With DFT (PBEsol), we obtain for a sheet of In2Sb2SeTe5 (remark: doubtful) an E_vac − E_F of 5.04 eV.

Calculations on GeWO₅ (Pmma) (+1% uniaxial strain along [100]) with MACE-MPA-0 (machine-learned potential) yield a mean atomic volume of 11.4 Å³/atom.

With DFT-LDA, we obtain for In₂GaAlP₄ (Cm) (-2% biaxial strain in the (001) plane) a theoretical bandgap energy of 1.04 eV. When unstrained Al0.25Ga0.25In0.5P (alloy, F-43m) is measured, the band gap is 2.25 eV (disordered alloy, at direct-indirect crossover composition).

Calculations on Pb₂HfTiO₆ (R3m) with rSCAN yield a mean atomic volume of 13.2 Å³/atom.

Calculations on RbSnF₃ (Pm3̄m) with DFT (PBE) yield an incompressibility of 41 GPa.

With DFT (PBE), we obtain for Nb₃AsP₂ (Imm2) (+2% uniaxial strain along [100]) a longest Nb–X distance (X = first-shell neighbor) of 2.627 angstrom and an average strain perpendicular to the loading direction of -0.635 %.

With r2SCAN+rVV10, we obtain for CoNi₃Si₄ (Pm) (+2% uniaxial strain along [010]) an electronic density of states near the Fermi level (within about 0.2 eV) of 0.273 states/eV per atom.

Calculations on RbGeBr3 (Pm-3m) (at 2 GPa) with PET-OMat-S (machine-learned potential) (remark: without LO-TO splitting) yield a highest phonon wavenumber at q = 0 (without LO–TO splitting) of 73 cm⁻¹.